Simulation summary

With HSE06 on r2SCAN geometries, we obtain for an O atom (bonded to 1 In and 2 Ga; 2.64 Å from the defect) at an O vacancy (charge 0; the missing O was bonded to 2 In and 1 Ga; nearest metals Ga at 1.7 Å, In at 2.0 Å, In at 2.5 Å, Zn at 2.9 Å and In at 3.0 Å) in amorphous InGaZnO4 (cooled at 270 K/ps) (remark: such values missed their lab check; a learned potential made the glass) a nuclear quadrupole coupling constant C_Q of ¹⁷O of 5.18 MHz.